Calculated properties

| compound | space group | case | theory | bulk modulus [GPa] |
|---|---|---|---|---|
| orthorhombic Nb2WCo5Ni4 | No. 25 | - | SevenNet-l3i5 (machine-learned potential) | 226 |
| HfSnSe2Te2 | Cm | - | rVV10 | 30 |
| tetragonal Hf2CrZn | No. 123 | lattice parameters set to Ti2CrZn values | MACE-MPA-0 (machine-learned potential) | 246 |
| rhombohedral BeCd6Se7 | No. 146 | - | PET-OMAD-S+D3(BJ) (machine-learned potential) | 59 |